Computed values

When Ba3Au2Zn2As4 [P-3m1, trigonal] (uniaxial ε_[1-100] = +3%, ε⊥ = 0) is calculated with r2SCAN+D4, the energy relative to the unstrained cell is 7.589 meV/atom and the uniaxial stress, positive in tension is 3.068 GPa.